Calculated properties

[r2SCAN+rVV10] MgAl2GeSe2 (space group I-4m2): cell volume per atom = 24.4 Å³/atom
[r2SCAN+U] Bi3Ni2TaO9 (space group P3c1): theoretical smallest direct band-gap energy Eg,dir = 3.09 eV
[r2SCAN, from the optical spectrum] Sn4O7F (space group Imm2): intraband plasma frequency = 3.35 eV
[G0W0@r2SCAN] TiTaC2 (space group R-3m): inelastic lifetime τ of 2 eV electrons in the G0W0 approximation = 8.0 fs, hot-electron inelastic mean free path at 2 eV calculated with G0W0 = 3.7 nm, hot-electron inelastic mean free path at 5 eV calculated with G0W0 = 0.8 nm, G0W0 hole lifetime at 2 eV = 14.5 fs, hole IMFP at 2 eV (G0W0) = 10.5 nm
[MPB, on r2SCAN with the gap of HSE06] AlSi4C4N (space group P3m1) (remark: the shortest wavelength that was tried): lower wavelength bound of a waveguide's anomalous-dispersion regime = 566 nm
[r2SCAN, calibrated] AlSb(BO3)2 (space group C2): δIS(¹²¹Sb) = -5.53 mm/s
[DFT (r2SCAN)] ZnHfO3 (space group R-3c): bulk modulus B = 204 GPa
[r2SCAN+rVV10] YIn11N12 (space group Pmc21): bulk modulus B = 141 GPa
[r2SCAN+U] Cs2SrVO4 (space group P21/m): maximum on-site magnetic moment = 0.69 μB, μ0M = 0.00 T, FM stabilisation energy against the most favourable competing order = -1 meV per magnetic atom
[a thermal average over PBEsol's bands (fitted to HSE06's)] BaSrZn4P4 (space group P-3m1), carriers: electrons: n-type conductivity effective mass from HSE06 bands = 0.477 mₑ
[an independent-particle absorption spectrum (r2SCAN+rVV10, shifted to HSE06's gap)] GaSiTe (space group R-3m) (remark: by direct transitions alone, 1.27 eV above the indirect gap): absorption onset (α = 1 μm⁻¹) = 2.44 eV
[DFT (r2SCAN)] Mn5FeBi3Sb3 (space group R3): theoretical E_gap = 0.00 eV
[DFT-PBEsol] La3Cu3P4 (space group I-43d), (110) facet (remark: perhaps lowered by a distortion): E_surf = 1.03 J/m²
[r2SCAN+D4, from the optical spectrum] Y5N3F4 (space group I4/mmm): intraband plasma frequency = 3.68 eV
[DFT (r2SCAN)] Pd2In2Ga (space group P-3m1): total magnetic moment per atom = 0.00 μB/atom
[DFT (r2SCAN)] Li2PdH2 (space group I4/mmm): formation energy per atom = -0.46 eV atom⁻¹
[hybrid DFT (HSE06)] SrPb2BiAuS5 (space group Cm): theoretical smallest direct band-gap energy Eg,dir = 1.82 eV
[r2SCAN+rVV10] CsRbMgGeTe4 (space group C2): shear modulus = 6 GPa, E = 17 GPa
[r2SCAN+rVV10] HfTa2Sb (space group P4_2/mmc), (211) facet: work function φ = 3.77 eV
[DFT (r2SCAN)] Mo2P (space group P2_1/m), (010) facet: work function φ = 4.06 eV
[DFT (r2SCAN)] Li6Ni3In5GaO15 (space group C2/c): total magnetic moment per atom = 0.00 μB/atom
[DFT (r2SCAN)] Ba2Sr2LaAl3Ta2O15 (space group R-3m): shear modulus = 113 GPa, E = 282 GPa
[r2SCAN+rVV10] BiSbSe4 (space group Cm): bulk modulus B = 30 GPa
[DFT (r2SCAN)] CaPtO3 (space group R-3), (0001) facet: E_surf = 0.76 J/m²
[DFT (r2SCAN)] Tl2MgNiAl10F36 (space group P3m1): mean free path above which phonons carry half of the heat at 300 K (Boltzmann transport, r²SCAN) = 4.6 nm, Γ_4ph/Γ_total of heat-carrying phonons at 300 K (r2SCAN, BTE) = 11.0 %
[DFT (r2SCAN)] Tl4CdZn5Te8 (space group C2): bulk modulus B = 31 GPa
[r2SCANh] CuAlSiAs2S (space group C222_1): high-frequency dielectric constant = 8.68, lowest zone-center optical phonon frequency = 73 cm-1, maximum phonon frequency ω_max at Γ (with NAC) = 457 cm-1
[r2SCAN+rVV10] SrAs (space group P-62m), (11-20) surface: E_surf = 0.79 J/m²
[Boltzmann equation in the hybrid HSE06] CuRhO2 (space group P6_3/mmc), temperature: 300: directionally averaged HSE06 κL at 300 K = 118.5 W/(m K), HSE06-BTE phonon thermal conductivity at 300 K, minimised over all directions = 114.18 W/(m K), ratio of κL along the most conductive direction to that along the least conductive at 300 K (Boltzmann transport, HSE06) = 1.06, HSE06-BTE average phonon linewidth normalized by frequency at 300 K = 0.30 %, relative coherence contribution to the lattice thermal conductivity at 300 K (BTE, HSE06) = 0.00 %
[GW (G0W0@r2SCAN)] K3LiCuSiAs3 (space group P-6), start: r²SCAN: theoretical E_gap = 0.74 eV
[r2SCAN+rVV10] Al4As2S3 (space group Imm2): calculated density = 2.92 g cm⁻³, ΔE vs. competing phases = 38 meV atom⁻¹, cohesive energy Ec = 4.30 eV atom⁻¹
[DFT (r2SCAN)] Sc4ZrP5 (space group P6_3/mmc), (10-13) facet: E_surf = 2.27 J/m²